First-principles data

With r2SCAN+U+rVV10, we obtain for SnCrIn₂Br₆ (space group P1̄) an effective density of valence states at 300 K of 2.4e+20 per cm³, a distance to the next valence band of its spin of 0.10 eV and a distance to the valence top of the other spin of 0.21 eV.

Calculations on AuInO2 (space group R-3m) with DFT (r2SCAN) yield a nearest neighbours (Au–O) of 2.05 Å and a nearest neighbours (In–O) of 2.18 Å.

Calculations on Y₃PTe₂ (space group C2/m) with r2SCAN+rVV10 yield a mean Bader basin volume (Y) of 16.4 Å³, a mean Bader basin volume (P) of 32.2 Å³ and a mean Bader basin volume (Te) of 39.7 Å³.

With DFT (r2SCAN), we obtain for WNbTa (space group Fmm2) a colour CIELAB (L*) of 79, a colour CIELAB (a*) of 1, a colour CIELAB (b*) of 2 and a colour CIELAB (C*) of 2.